crystal, space group, theory, remark, E_form [eV/atom]
Ir5RuMoTi, "Pmm2, orthorhombic", mBEEF, doubtful: it includes the strain energy of another functional's geometry, -0.53